DFT results

[HSE06] Hf2CuGa (Fm-3m), (110) surface, 9.2 Å film: electron work function = 4.2 eV
[PBEsol] MnPdTe₄ (#12), (010) face, 8.0 Å film: nearest-neighbor distance averaged over all atoms = 2.605 Å, slab thickness d between the centres of the outermost atoms = 6.071 Å, shortest interatomic distance = 2.558 Å
[HSE06] Nb₂Ni₃Rh₃ (#47), neutral rhodium on the nickel site (next to 4 Nb, 4 Ni and 4 Rh), 32-atom cell: electronic DOS in a window of about ±0.4 eV centered on the Fermi energy = 0.442 states/eV per atom
[PBEsol] ZrTi2PdO (I4/mcm), C substituting for O, 1 in 6: electronic DOS in a window of about ±0.4 eV centered on the Fermi energy = 0.810 states/eV per atom
[HISS] Cl₂Fr₄O (#139), (100) face, 11.6 Å film: theoretical minimum vertical band gap = 2.024 eV
[PBEsol] CrMnV₂ (#225), neutral vanadium on the chromium site, 32-atom cell, from the pure elements: ΔEf = 0.1 eV
[HSE06] CdHg₆S₄SeTe₂ (#8): mixing energy relative to CdHg₆SeTe₆ and CdHg₆SeS₆ in the Imm2 structure = 16.02 meV/atom
[vdW-DF3-opt1] YCo2BGe (I4mm), (100) surface, 3.7 Å film: theoretical band gap = 0.0 eV
[HISS+SOC] CaYPt2 (P4/mmm), (110) surface, 7.3 Å film (remark: doubtful): electronic DOS in a window of about ±0.2 eV centered on the Fermi energy = 0.450 states/eV per atom
[PET-OMat-S+D3(BJ) (machine-learned potential)] Al6N2P3As (Cm): mean atomic volume = 17 Å³ per atom
[HISS] BiMnSe₃ (#11), (010) face, 7.3 Å film: largest atomic spin magnetic moment = 4.144 μ_B
[r²SCAN] Ruddlesden-Popper Ba₂O₄Zr (#139), iridium incorporated on the zirconium sublattice, 1 in 5: net μ_spin per cell = 1 μ_B, largest atomic spin magnetic moment = 0.513 μ_B
[HSE06+D3(BJ)] Te₂Ti₃ (#139), ultrathin sheet, 1 layer (remark: doubtful: it includes the strain energy of another functional's geometry): formation energy per atom = -0.5 eV/atom
[PET-OMat-S (machine-learned potential)] Nb8Pt (Fmmm): mean atomic volume = 18 Å³ per atom
[PBEsol] Br₅Sn₂Tl (#69), antimony incorporated on the tin sublattice, 1 in 8: theoretical maximum bandgap in the neighbourhood of the Fermi energy = 1.672 eV, theoretical energy separation between the highest filled and lowest empty states = 0.000 eV
[BEEF-vdW] BInZr₃ (#221), neutral boron vacancy defect, 35-atom cell: electronic DOS in a window of about ±0.4 eV centered on the Fermi energy = 0.731 states/eV per atom